DFT results

We ran transition-state theory on HSE06-D3(BJ)//r²SCAN+rVV10 on the reaction MoOCl4 → MoOCl4* (with its Mo=O added across a bond of the surface's Si, which opens) on amorphous SiO2 with 4.1 Si-CH3 groups/nm² (1.45 nm² slab cell, gas phase at 10 Pa) (remark: r2SCAN+rVV10 missed its lab check on sticking probabilities; an unconfirmed saddle; may include the release of crowding strain; one patch of a glass that a learned potential made; the product can fall back, so it assumes a further step that takes 1 s; the slab may have a lower form; with estimated vibrations) and found that its log10(r_net / s⁻¹) per site at 150 °C, competing reactions neglected is -16.3, its log10(r_net / s⁻¹) per site at 250 °C, competing reactions neglected is -15.7, its log10(r_net / s⁻¹) per site at 350 °C, competing reactions neglected is -15.3 and its log10(r_net / s⁻¹) per site at 450 °C, competing reactions neglected is -15.0.